Calculated properties

Formula & Space group & System & Functional & Remark & Result \\
\hline
OsSi & Pm$\bar{3}$m, #221 & freestanding 1.46-nm-thick (110)-oriented thin film, 7 atomic layers & r2SCAN meta-GGA & not checked against measurements & energy ΔE above the bulk crystalline phase (T = 0 K) 0.204 eV atom⁻¹; surface excess energy based on nominal area at 0 K 1.87 J m-2 \\
GaF3(01-12) at its fivefold site & - & ligand transfer F* + SOCl2 → Cl* + SOFCl, which hands Cl to a top Ga atom (originally bonded to 5 F), 2.01 nm² cell & r2SCAN+rVV10 & the ligand ends on another atom & ZPE(separated products) − ZPE(separated reactants) 0.01 eV \\
reaction Ni(iPr-dad)2(g) + 1/3 Si3H8(g) → NiSi(s) + 2 iPr-dad(g) + 4/3 H2(g) & - & iPr-dad: 1,4-diisopropyl-1,4-diazabutadiene & ωB97M(2) with measured sublimation enthalpies and rev-vdW-DF2's formation energy of the solid & the same calculation in ωB97M-V missed its lab check & reaction enthalpy at 298 K -0.77 eV \\
vacuum-separated ZrO$_2$ (201) slab containing 12 cation planes and constructed from the antipolar orthorhombic structure (space group Pbca) & - & indexed on a 10.1 × 5.3 × 5.1 Å cell, bare & LDA on r2SCAN+rVV10 geometries & not checked against measurements & γ$_{surf}$ (mean of both faces) 1.69 J m-2; total energy relative to the bulk m-phase (P21/c) 356.8 meV per cation; E$_{rel}$ of the parent crystal (reference: bulk monoclinic P21/c) 26.4 meV per cation; absolute difference in E$_{vac}$ between the top and bottom surfaces 0.00 eV \\
gaseous BMe3(NH3) & - & name: amminetrimethylboron & G0W0@ωB97X-D3(BJ)//ωB97X-D3(BJ) & - & E$_B$ of occupied level 1 (numbered from the HOMO, degenerate levels grouped) 9.9 eV; E$_B$ of occupied level 2 (numbered from the HOMO, degenerate levels grouped) 11.5 eV; E$_B$ of occupied level 3 (numbered from the HOMO, degenerate levels grouped) 12.4 eV; E$_B$ of occupied level 4 (numbered from the HOMO, degenerate levels grouped) 12.7 eV; E$_B$ of occupied level 5 (numbered from the HOMO, degenerate levels grouped) 13.6 eV; E$_B$ of occupied level 6 (numbered from the HOMO, degenerate levels grouped) 14.0 eV \\
interstitial H near the interface of SiO2 on relaxed Si0.75Ge0.25(001) & - & 0.2 Å into the Si0.75Ge0.25 from interface 1, bonded to 2 Si at charge +1, bonded to 1 Si at charge -1 & HSE06 hybrid DFT & one site in one model; its depth differs with its charge; this method missed its lab check & defect transition level (+1/-1) above E$_V$ of Si$_{0.75}$Ge$_{0.25}$ 0.68 eV; E$_c$ − E(+1/-1), Si$_{0.75}$Ge$_{0.25}$ 0.33 eV; E(+1/-1) − E$_V$, with E$_V$ of amorphous SiO$_2$ 4.83 eV; conduction band minimum of amorphous SiO$_2$ minus the (+1/-1) charge transition level 2.64 eV \\
hydroxylated monoclinic HfO2(-111), with 2.3 terminal OH and 2.3 bridging OH per nm² & - & reaction O-H* + O-ZrCl3* → (O)2ZrCl2* + HCl (later ligand exchange; following O-H* + ZrCl4 → O-ZrCl3* + HCl; the grafted Zr is bonded to two O and one OH of the surface), 1.31 nm² cell & rev-vdW-DF2//r2SCAN+rVV10 & r2SCAN+rVV10 missed its lab check on barriers; a lower path may exist & energy barrier 1.49 eV; reverse barrier from the adsorbed products 0.16 eV; overall activation energy (maximum energy increase from any state to any later state, including desorption) 1.89 eV \\
H-terminated Ge(111) (one H per surface Ge atom) & - & etch step (*Ge)3Ge(OH) + H2O(g) → (*Ge)2Ge(OH)2 + *GeH (H2O breaking the Ge-Ge back bond), 1.25 nm² cell & HSE06-D3(BJ)//r2SCAN+rVV10 & its k-points omit Γ, so the gap may be too wide & theoretical E$_{gap}$ (thin slab, incl. surface states, before reaction) 1.82 eV; pre-reaction highest occupied energy level of the slab with respect to vacuum -4.94 eV; slab conduction band minimum (CBM) including surface states, relative to vacuum, before reaction -3.12 eV; theoretical electronic gap of the thin slab model at the TS geometry, counting surface states 1.76 eV; theoretical band gap of the thin slab with adsorbed products, including surface states 1.88 eV \\
aqueous conversion of [Y(C6H6O7)(H2O)5]⁺ (square antiprismatic, singlet, ligand bound by 1 alcohol OH and 2 carboxyl O, protonated at carboxyl O and coordinated alcohol O) to [Y(C6H6O7)(H2O)4]⁺ (capped trigonal prismatic, singlet, ligand bound by 1 alcohol OH and 2 carboxyl O, protonated at carboxyl O and coordinated alcohol O) & - & balanced by liquid water; ligand, in any protonation state: citrate & ωB97M-V/SMD//B3LYP-D4 with no outer waters & not checked against measurements & Gibbs energy change under standard-state conditions at 25 °C 15.1 kJ/mol \\
hydroxylated rutile SnO2(110), with 4.7 terminal OH and 4.7 bridging OH per nm² & - & C atom (in C2H3O2; bonded to 3 H and C) of the adsorbed product of the step OH* + AcOH → OAc* + H2O, coverage 0.78 per nm² & r2SCAN on r2SCAN+rVV10 geometries & the product may have lower forms & ground-state partial charge on C from Bader analysis 0.01 e; Bader charge on C in the core-hole state, including the charge of the hole -1.11 e; number of electrons gained by the adsorbate on core-hole formation from Bader analysis, which overestimates the charge transfer 0.14 \\
substitutional fluorine impurity (F_O) in an amorphous oxide of In and Ga in the atomic ratio 3:1 & - & mean over sites & HISS & a learned potential made the glass; not checked against measurements; a lower hop is often missed; one hop doesn't show how mobile it is & minimum migration barrier for a single F hop in the +1 charge state 1.77 eV \\
a-InZnO (In:Zn = 1:1) & - & O atom (neighbours Zn at 2.03 Å (which has 4 O), In at 2.18 Å (4 O), In at 2.42 Å (5 O), In at 2.42 Å (6 O); 2.07 Å from the defect) at an O vacancy (charge +2; the missing O was bonded to 1 In and 2 Zn; nearest metals Zn at 2.0 Å, Zn at 2.1 Å, In at 2.2 Å, Zn at 3.4 Å and Zn at 3.6 Å) & HSE06 on r2SCAN geometries & such values missed their lab check; a learned potential made the glass & electric quadrupole coupling constant C_Q of the O-17 nucleus 4.37 MHz; EFG asymmetry parameter η 0.70 \\